Simulation summary

| formula | space group | case | functional | remark | result |
|---|---|---|---|---|---|
| β-Si3N4 | P6_3/m | complex formed by a substitutional Al impurity at the Si site and a Si-on-N antisite (Al_Si–Si_N), charge +1, spin 1/2, on the N site with 3 Si at a mean 1.73 Å, about C1 symmetry, nucleus: N with 2 Si at 1.70 to 1.71 Å and 1 Al at 1.78 Å, 2.94 Å from the atom with the most spin | r2SCAN on HSE06 geometries | this charge is never the stable one; the sign means little, as η is near 1 | CQ(¹⁴N) 1.22 MHz |
| wurtzite AlN | P6_3mc | complex formed by a substitutional Hf impurity at the Al site and a substitutional S impurity at the N site (Hf_Al–S_N), charge +1, spin 1/2, about Cs symmetry, nucleus: N with 4 Al at 1.96 to 1.98 Å and 1 Hf at 2.40 Å, 2.4 Å from the atom with the most spin | r2SCAN on HSE06 geometries | - | CQ(¹⁴N) 0.46 MHz; Voronoi atomic spin population ρ 0.030 electrons |
| BN | F-43m | Zn on B's site, charge 0, spin 1/2, about C3v symmetry, nucleus: N with 4 B at 1.56 to 1.57 Å, 2.38 Å from the atom with the most spin, mean of 3 alike | r2SCAN on HSE06 geometries | - | CQ(¹⁴N) 0.31 MHz; Voronoi atomic spin population ρ 0.049 electrons |